DFT results

compound, functional, heat of formation [eV/atom]
2H-BaCoO3, r²SCAN+U+rVV10, -1.96